First-principles data

Task: estimate the PBEsol on r²SCAN+rVV10 geometries result for a free-standing (101) slab of polar orthorhombic (Pca21) HfO2 with 8 cation layers (polar c axis, +1.5% in-plane biaxial strain, 1 OH⁻ on the P+ face and 1 H⁺ on the P− face per 37 Å²) (remark: not checked against measurements).
Answer: surface energy γ (mean of both faces, relative to the equally strained crystal and free H2O at 0 K) 1.3 J m⁻², energy relative to the bulk monoclinic (P21/c) phase without strain and free H2O at 0 K 444.8 meV per cation, total energy of the uncleaved crystal at matching strain relative to that of undeformed monoclinic bulk (space group P21/c) 76.7 meV per cation and reaction energy relative to the bare film per pair of charges added to the surfaces, with uptake of H2O (negative if favorable) -2.905 eV

Task: estimate the RPBE on r²SCAN+rVV10 geometries result for single Hf atom on freestanding pristine monolayer 1H-MoSe2 (remark: the same calculation in r2SCAN+rVV10 missed its lab check; a lower state that displaces an atom of the sheet isn't counted).
Answer: maximum binding energy over all sites, relative to the free atom (positive = bound) 2.32 eV

Task: estimate the LAK on r²SCAN geometries result for an O atom (neighbours Ga at 1.82 Å (which has 3 O), Zn at 1.99 Å (4 O), Zn at 2.12 Å (4 O), In at 2.28 Å (6 O); 3.05 Å from the defect) at an O vacancy (charge +1; the missing O was bonded to 1 In and 2 Ga; nearest metals Ga at 1.8 Å, In at 2.3 Å, Ga at 3.0 Å, Zn at 3.1 Å and Ga at 3.4 Å) in a-InGaZnO (In:Ga:Zn = 1:1:2) (remark: a learned potential made the glass; it may ionize in a larger cell; this form is never the stable one in HSE06).
Answer: s-projected atomic spin population (PAW sphere) 0.005 electrons and on-site p spin magnetisation within the PAW radius 0.037 electrons

Q: What does HSE06 (partly with r²SCAN force constants) + T-matrix and Boltzmann transport give for Mg incorporated on the B sublattice (MgB) in cubic BP (charge state -1, free-carrier scattering neglected, defect concentration 1 × 10²⁰ cm⁻³) (remark: the same calculation in r2SCAN missed its lab check on dopants that give free carriers)?
A: The mode-averaged phonon scattering rate at 1.5 THz due solely to defect-induced mass disorder is 0.0065 ns⁻¹, the mode-averaged phonon scattering rate at 2 THz due solely to defect-induced mass disorder is 0.021 ns⁻¹, the mode-averaged phonon scattering rate at 3 THz due solely to defect-induced mass disorder is 0.12 ns⁻¹, the mode-averaged phonon scattering rate at 4 THz due solely to defect-induced mass disorder is 0.44 ns⁻¹, the mode-averaged phonon scattering rate at 6 THz due solely to defect-induced mass disorder is 4.4 ns⁻¹ and the mode-averaged phonon scattering rate at 8 THz due solely to defect-induced mass disorder is 16 ns⁻¹.

Task: estimate the ωB97M-V without VV10//ωB97X-D3(BJ) result for gaseous CaF2 (name: calcium difluoride) (remark: not checked against measurements).
Answer: average static electronic dipole polarizability 3.30 Å3

Q: What does r²SCAN-D4/SMD//B3LYP-D4 with no outer waters give for the aqueous conversion of [Cu(C7H5O2)(H2O)2] (T-shaped, singlet, ligand bound by 1 carboxyl O) to [Cu(C7H5O2)(H2O)3] (seesaw, singlet, ligand bound by 1 carboxyl O) (balanced by liquid water; ligand, in any protonation state: benzoate) (remark: not checked against measurements)?
A: The ΔG° at 25 °C is 4.8 kJ/mol.

Q: What does scalar-relativistic ωB97M-V give for a single gas-phase pair of neutral F and Ba atoms (lowest electronic state found, head-on collision, vs. center-of-mass energy) (remark: not checked against measurements)?
A: The r_min(E = 1 eV) is 1.527 angstrom, the r_min(E = 3 eV) is 1.472 angstrom, the r_min(E = 10 eV) is 1.344 angstrom, the r_min(E = 30 eV) is 1.165 angstrom, the r_min(E = 100 eV) is 0.942 angstrom and the r_min(E = 300 eV) is 0.727 angstrom.

Task: estimate the PBEsol on HSE06 geometries result for Ga on Si's site in 4H-SiC in P63mc (4H polytype, charge 0, spin 1/2, on the hexagonal site of Si, about C1 symmetry, nucleus: Ga with 4 C at 1.98 to 2.06 Å, part of the defect, 2.06 Å from the atom with the most spin) (remark: the isotropic part lacks core polarization).
Answer: isotropic hf interaction constant a of ⁶⁹Ga -35.5 MHz and axial hyperfine coupling constant b of ⁶⁹Ga (with A∥ = a + 2b) 13.9 MHz

Task: estimate the transition-state theory on ωB97M-V//r²SCAN+rVV10 result for the reaction C2H3O2* + H2 → AcOH + H* at a full inhibitor layer of acetic acid (bound by AcOH + OH* → C2H3O2* + H2O; 3.9 per nm²) on OH-terminated amorphous Ta2O5 (4.7 OH nm⁻²) (in-plane cell area 1.27 nm², pressure of the gas 10 Pa) (remark: r2SCAN+rVV10 missed its lab check on layers' densities and losses; one patch of a glass that a learned potential made; the reference surface relaxed to a lower form; the slab has a lower form).
Answer: Arrhenius activation energy for reaction from the adsorbed state (250 °C) 0.95 eV, decadic logarithm of the rate coefficient in s⁻¹ for reaction out of the adsorbed state at 250 °C 0.6, common logarithm of the rate coefficient for the reverse process (per second) at 250 °C 12.6, Arrhenius activation energy for desorption of the gaseous product at 250 °C 1.01 eV, 250 °C desorption rate constant of the gaseous product, as log10(k/s⁻¹) 8.1 and log10 of the reactive sticking coefficient at 250 °C -16.6

Q: What does RPBE//r²SCAN+rVV10 give for the etch step F2(g) → F (on a further Si) + F (on its neighbour Si and a further Si), with the surface's Si-Si parted (the first reaction of F2 near the Ge-Si back bond of (*Si)2GeF2; once the site has reacted with 1 F2; Ge in place of the reacting Si atom) on Si(100)-(2×1), with one F on each dimer atom (1.18 nm² cell) (remark: not checked against measurements)?
A: The adsorption energy before reaction (negative if bound) is 0.22 eV and the ΔE_rxn (separated reactants → product) is -4.57 eV.

Q: What does rev-vdW-DF2 give for vacancy–substitutional complex V_S–Cr_W in a freestanding 2H-WS2 sheet (remark: its spin or shape changed in this method; such values missed their lab check)?
A: The acceptor ionization energy (0/−) is 1.14 eV, the acceptor level (0/−) below Ec is 0.73 eV and the CTL (0/-1) w.r.t. vacuum is -4.79 eV.

Q: What does transition-state theory with Eckart tunneling on PBE0-D3(BJ)//ωB97X-D3(BJ) give for the gas-phase reaction HfCpCl3 + HOSiH2OSiH2OH → Hf(OSiH2OSiH2OH)Cl3 + CpH (second reactant: a molecular model of a pair of neighbouring silanols; surface modeled: silica) (remark: not checked against measurements; a proton relay through the neighboring OH wasn't searched, and can be far lower; another of the model's groups binds in the highest saddle, which may lie too low)?
A: The log10(k∞/cm³ molecule⁻¹ s⁻¹) at 100 °C is -19.2, the log10(k∞/cm³ molecule⁻¹ s⁻¹) at 200 °C is -18.8, the log10(k∞/cm³ molecule⁻¹ s⁻¹) at 300 °C is -18.5 and the log10(k∞/cm³ molecule⁻¹ s⁻¹) at 400 °C is -18.3.

Q: What does r²SCAN-D4//PBE0-D3(BJ) give for the gas-phase reaction Co(iPr-amd)3 + H2O → Co(OH)(iPr-amd)2 + HiPr-amd (iPr-amd: N,N'-diisopropylacetamidinato) (remark: not checked against measurements; the program warned about an electronic state; the products need a change of spin; the barrier from the reactants' complex may be much higher)?
A: The enthalpy of activation, ΔH‡, at T = 298 K for a single step, with separated reactants as the zero of enthalpy is 60.3 kJ/mol.

Q: What does ωB97X-D3(BJ) give for the gas-phase reaction HfI4 + Si(OH)(NH2)3 → Hf(OSi(NH2)3)I3 + HI (second reactant: a molecular model of a silanol on nitride; surface modeled: silicon nitride) (remark: the new group bends back onto the metal, which a surface may not allow)?
A: The reaction entropy change ΔS at 298 K and a pressure of 1 bar is -29.5 J/(mol K) and the zero-point energy difference (products minus reactants) is -8.5 kJ/mol.

Task: estimate the PBEsol result for Zn at a substitutional site (ZnTa) in bcc Ta (remark: this method missed its lab check).
Answer: V_rel -3.2 Å3, slope of the defect formation energy versus biaxial strain in the (110) plane (tensile positive) 39 meV/% and strain coefficient of the formation energy for uniaxial stress along [100], tension positive 11 meV/%

Q: What does RPBE//r²SCAN+rVV10 give for the etch step *AlF + HF(g) → *AlF-F + H (on 1 O) (HF splitting its H-F bond) on amorphous Al2O3 with 7.2 F per nm² (at a site with one Al that starts bonded to F at 1.78, O at 1.80, O at 1.88, O at 1.88 and O at 1.88 Å, 1.11 nm² cell) (remark: not checked against measurements; a surface atom is also pulled from its site; one patch of a glass that a learned potential made; one site of one small amorphous model; the surface is metastable, as it has a lower form)?
A: The ΔE (separated reactants → product) is -1.26 eV.

Task: estimate the r²SCAN on r²SCAN+rVV10 geometries result for a C atom (in a molecule with no bond to the surface; bonded to 3 H and N; one of 8 alike) of intact adsorbed Sn(NMe2)4 on amorphous SiO2 with 4.1 Si-CH3 per nm² (coverage 0.69 per nm²) (remark: one small patch, and a learned potential made the glass).
Answer: Q_Bader of C (ground state) 0.42 e, final-state partial charge on C from Bader analysis, including the charge of the core hole -0.73 e, Bader electrons gained by the adsorbate upon core-hole creation (overestimates the charge transfer) 0.04 and CLS_max − CLS_min for C 1s over like atoms (initial state) 0.21 eV

Q: What does LAK + Landauer transport give for the Σ73 (981)[-111] symmetric tilt grain boundary in fcc Cu (remark: the same calculation in r2SCAN missed its lab check; may include another fault beside the boundary; a lower structure may exist; may depend on the cell's size; the boundary changed form in its last relaxation)?
A: The AR is 0.0565 fΩ m², the mean electron reflection probability is 6.19 % and the G/A (Landauer) is 1.095 ×10¹⁵ S/m².

Task: estimate the PBE0-D3(BJ)//ωB97X-D3(BJ) result for the vapor-phase elimination of atomic H from CHF2CHF to give CHF2CF (parent molecule: 1,2,2-trifluoroethyl radical) (remark: not checked against measurements).
Answer: D_0 4.26 eV

Q: What does transition-state theory on optB88-vdW//r²SCAN+rVV10 give for the reaction Ru(chd)(CO)3 → C9H7O3Ru* + H* (by C-H scission; Ru(chd)(CO)3 = tricarbonyl(1,3-cyclohexadiene)ruthenium) at a full inhibitor layer of acetylacetone (enol) (bound by Hacac → C5H7O2* + ½ H2; 2.5 per nm²) on Ru(0001) (clean surface) (in-plane cell area 1.57 nm², pressure of the gas 10 Pa) (remark: not checked against measurements; the inhibitors move aside, over an unknown barrier; with estimated vibrations)?
A: The decadic logarithm of the rate coefficient in s⁻¹ for reaction out of the adsorbed state at 250 °C is -1.6.

Task: estimate the PBE0-D3(BJ)//ωB97X-D3(BJ) result for the gas-phase dissociative ionization e⁻ + Ru(allyl)(CO)2 → Ru(allyl)(CO) + CO⁺ + 2 e⁻ (remark: not checked against measurements).
Answer: thermochemical threshold at 0 K 16.15 eV

Task: estimate the RPBE//rev-vdW-DF2 result for the surface reaction CHOH_ads → COH_ads + H_ads on TiN(100), N/Ti termination (remark: not checked against measurements).
Answer: reaction energy E_rxn, non-interacting separate adsorbates 0.99 eV

Q: What does PBEsol ΔSCF on r²SCAN+rVV10 geometries give for a surface W atom (bonded to H and 10 W, and to S of the adsorbate; 0.1 Å above the adsorbate-free surface's top heavy atom) beside reacted HexSH (split into C6H13S (on W) and H (on W)) on bare W(110) slab (coverage = 0.88/nm2) (remark: its lab check passed, but had no case like this; other products may be lower)?
A: The W 4f7/2 XPS peak position on a Fermi-referenced binding-energy scale calibrated with one measured line is 31.31 eV and the W 4f7/2 relative binding energy (substrate line set to zero) is -0.08 eV.

Q: What does transition-state theory on r²SCAN+rVV10 with RPBE's prefactor give for a single Ni adatom at an A step (with a square microfacet) of Co(0001) (remark: this method missed its lab check on barriers; the prefactor is assumed, and may be tenfold off)?
A: The step-edge exchange rate per path for adatom descent at 25 °C is 3.6e+09 s⁻¹, the step-edge exchange rate per path for adatom descent at 100 °C is 1.4e+10 s⁻¹ and the step-edge exchange rate per path for adatom descent at 250 °C is 6.1e+10 s⁻¹.

Task: estimate the r²SCAN+rVV10 result for polar orthorhombic (Pca21) ZrO2 with Sc on 3.12% of the cation sites and Ta on 3.12% of the cation sites (stress-free, one quasi-random Zr30ScTaO64 cell, uniform polarization reversal with the polar and spacer layers swapping roles) (remark: another path to the same state is lower).
Answer: average volume per cation in the transition-state structure 36.24 Å3 and calculated energy band gap (at the transition state) 4.7 eV

Q: What does r²SCAN+rVV10 give for a shorted FeCAP made of (001)-oriented Pca21 Hf0.5Zr0.5O2 and (111)-oriented, titanium-terminated TiN electrodes (8 cation planes thick, ordered alloy, rock-salt TiN strained to fit the film, abrupt single-domain model, polarization counted from cubic fluorite, polarized from bottom to top, with one O vacancy between cation planes 4 and 5 from the bottom, on a site that is threefold in the bulk, one per 79 Å², neutral cell, planes counted from the interface that the polarization points away from) (remark: not checked against measurements; the film became distorted at an interface)?
A: The out-of-plane polar displacement of cations relative to anions in cation layer 2 is 0.25 angstrom, the out-of-plane polar displacement of cations relative to anions in cation layer 3 is 0.26 angstrom, the out-of-plane polar displacement of cations relative to anions in cation layer 4 is 0.26 angstrom, the out-of-plane polar displacement of cations relative to anions in cation layer 5 is 0.26 angstrom, the out-of-plane polar displacement of cations relative to anions in cation layer 6 is 0.26 angstrom and the out-of-plane polar displacement of cations relative to anions in cation layer 7 is 0.18 angstrom.

Q: What does HSE06 give for Sc incorporated on the Ga sublattice (ScGa) in wurtzite GaN?
A: The Sc–N nearest-neighbour bond length for charge 0 is 2.03 angstrom and the displacement of Sc from the lattice site in charge state 0 is 0.04 angstrom.

Q: What does HSE06 ΔSCF on r²SCAN+rVV10 geometries give for a surface Si atom (bonded to 4 N; 2.6 Å below the surface's top heavy atom) of amorphous Si2N2O with 1.7 NH2, 3.4 OH and 3.4 NH per nm² (remark: its lab check passed, but had no case like this; one small patch, and a learned potential made the glass; the surface is metastable, as it has a lower form)?
A: The Si 2p3/2 ionization potential (IP, relative to vacuum, aligned to one experimental line) is 106.66 eV and the Si 2p3/2 relative binding energy (substrate line set to zero) is -0.04 eV.

Task: estimate the rev-vdW-DF2//r²SCAN+rVV10 result for the etch step (*N)2(*NH)SiCl + HF(g) → (*N)2(*NH)SiF + HCl(g) (HF replacing Cl) on β-Si3N4(0001) with 6.0 NH2 and 6.0 NH per nm² (1.50 nm² cell) (remark: not checked against measurements).
Answer: reactant adsorption energy (negative if bound) -0.48 eV, energy of the separated products relative to the separated reactants -0.50 eV, energy of the adsorbed products relative to the separated reactants -0.84 eV and desorption energy of the gas-phase product 0.35 eV

Task: estimate the optB88-vdW//rev-vdW-DF2 result for CH2CHCH(ads) → CHCHCH(ads) + H(ads) on Si-terminated RhSi(011) (MnP type, axes b < a < c) (remark: not checked against measurements).
Answer: reaction energy E_rxn, non-interacting separate adsorbates 0.19 eV

Q: What does r²SCAN + defect scattering theory give for an Y interstitial (Y_i) in Al2 Y1 in Fd-3m (displacing one Al atom from its lattice site) (remark: not checked against measurements; less reliable, as a host atom has left its site)?
A: The Δρ0/c in the dilute limit is 71.9 μΩ cm per at.%.

Q: What does rev-vdW-DF2 give for the reaction Ir(CH3C(O)CHC(CH2)O)* → Ir* + CH3C(O)CHC(CH2)O* on Si-terminated IrSi(011) (axes b < a < c) (remark: the surface itself rearranges; the barrier may be too low, as DFT didn't follow the whole path; DFT didn't follow the whole path)?
A: The d(Ir–C) at the transition state for the bond being cleaved is 3.05 angstrom, the magnitude of the imaginary frequency at the transition state in the rigid-slab approximation is 126 cm^-1, the net Bader charge of the adsorbate at the transition state is -2.35 e and the E_ZPE(TS) − E_ZPE(IS) is -0.01 eV.